DFT results

Mode I cleavage on (001) in orthorhombic titanium disilicide in Fddd (C54 crystal, b axis shortest and c longest, split between planes spaced 2.13 Å, leaving titanium and silicon outermost on each half) was studied in r2SCAN meta-GGA, where its broken-bond density equals 30.5 per nm² and its longitudinal elastic constant normal to the plane equals 440 GPa.
Mode I cleavage on (310) in cubic copper in Fm-3m (bulk interplanar distance at the cut d = 0.56 Å) was studied in r2SCAN meta-GGA, where its broken-bond density equals 69.3 per nm² and its longitudinal elastic constant normal to the plane equals 224 GPa.